Simulation summary

r2SCAN meta-GGA gives the (021) facet of PbZrF6 (lead hexafluorozirconate) (space group C2/m, #12) an E_surf of 0.38 J m⁻².
r2SCAN meta-GGA predicts that the (10-12) surface of Os2B3 (space group P63/mmc) has an E_surf of 2.92 J m⁻².
r2SCAN meta-GGA gives LaMgRh (space group Pnma, #62) a G of 23 GPa and a Young's modulus E of 62 GPa.
r2SCAN meta-GGA predicts that KDyTe2 (space group R-3m, #166) has a ΔHf of -1.67 eV atom⁻¹.
rev-vdW-DF2 gives SbTe (space group P-3m1, #164) a V/N of 32.4 Å³/atom.
r²SCAN+rVV10 gives Sn4Te3S (space group P2/c, #13) a calculated density of 6.05 g/cm3, an E_hull (compound itself excluded from the hull) of 47 meV per atom and an E_coh per atom of 3.35 eV atom⁻¹.
r2SCAN meta-GGA gives Heusler Ru2FeSi a V/N of 12.7 Å³/atom.
r²SCAN+rVV10 predicts that the (101) surface of AgSn2Te3 (space group Immm) has a WF of 4.68 eV.